Be5Te3Se2 in I-4m2, at 600 K by r2SCAN → lattice thermal conductivity 16 W/(m K), isotopically pure lattice thermal conductivity 18 W/(m K), lattice thermal conductivity in 100 nm grains 9.5 W/(m K), lattice thermal diffusivity 8.4 mm²/s, isochoric heat capacity 1.93 MJ/(m³ K), heat capacity weighted anharmonic linewidth percent of frequency 1.1